Compound  System  Theory  Remark  Removal energy at the easiest site found, with any ligands taken from the surface [eV]
initially unpassivated silicon (111), 2×2 adatom model with rest atoms, after adsorbing 3.9 chlorine atoms per nm²  removal of one surface atom as SiCl(g), periodic surface cell, 1.53 nm² in area  HSE06//r2SCAN+rVV10  not checked against measurements; an upper bound  4.21
3/4-ML F-covered GaN(0001) (ML = one F per top Ga) after uptake of 1.9 HF per nm²  removal of one surface atom as GaF3(g), periodic surface cell, 1.05 nm² in area  HSE06//r2SCAN+rVV10  not checked against measurements; a rebuilt layer, which a real surface needn't reach; an upper bound; the polar slab has an unscreened field  3.96
(11-20) face of 4H-SiC, initially bare, after uptake of 7.5 F per square nanometre  removal of one surface atom as SiF4(g), periodic surface cell, 1.07 nm² in area  HSE06//r2SCAN+rVV10  not checked against measurements; an upper bound  3.10
O-covered Nb(110) at a coverage of 6.5 O atoms/nm², starting from the clean surface  removal of one surface atom as Nb(g), periodic surface cell, 0.92 nm² in area  RPBE//r2SCAN+rVV10  not checked against measurements; an upper bound  6.84
diamond(111), with one H on each top C atom, after adsorbing 18.3 O per nm²  removal of one surface atom as CO2(g), periodic surface cell, 0.88 nm² in area  HSE06//r2SCAN+rVV10  not checked against measurements; an upper bound  2.06
Ge(111) with 1 ML on-top Cl (one per top Ge) and 1.6 O/nm² adsorbed  removal of one surface atom as GeCl(g), periodic surface cell, 1.25 nm² in area  RPBE//r2SCAN+rVV10  not checked against measurements; a rebuilt layer, which a real surface needn't reach; an upper bound  2.09